## magnesium oxide (MgO) [Fm-3m], in shear on (110) along [001], other stresses relaxed
DFT-r2SCAN results
remark: past the first instability in r2SCAN
length of the most stretched Mg–O bond at 31.5% shear strain: 2.203 Å
length of the most stretched Mg–O bond at 33.8% shear strain: 2.227 Å
length of the most stretched Mg–O bond at 35% shear strain: 2.241 Å
length of the most stretched Mg–O bond at 36.8% shear strain: 2.268 Å
length of the most stretched Mg–O bond at 38.5% shear strain: 2.298 Å